Calculations on ScCu2GaO4 (P-3m1) (+2.25% biaxial strain in the (0001) plane, other dimensions held) with TASK yield a calculated smallest direct gap of 2.233 eV.